| compound | space group | functional | remark | formation energy referenced to the R-3 phases of TlGaF6 and TlGaCl6 [meV atom⁻¹] |
|---|---|---|---|---|
| TlGaCl2F4 | C2/m | r²SCAN+D3(BJ)-ATM | doubtful: it includes the strain energy of another functional's geometry | 16.52 |